Simulation summary

Q: What does hybrid DFT (HSE06) give for Ag$_{2}$AuSn$_{4}$ in C2/m (-1.5% biaxial strain in the (001) plane)?
A: The density of states N(E) averaged over approximately E$_{F}$ ± 0.2 eV is 0.329 states/eV per atom.